clean Mo(110), surface Mo atom (bonded to 10 Mo, and to C of the adsorbate; level with the adsorbate-free surface's top heavy atom; one of 2 alike) beside the adsorbed product of the step Et* → CH2=CH2* + H* (earlier: Et is adsorbed alone), coverage 0.89 per nm² by r²SCAN on r²SCAN+rVV10 geometries (remark: the product may have lower forms) -> Bader charge of Mo (ground state) 0.14 e, Bader charge of Mo (with the core hole, counting its charge) -0.30 e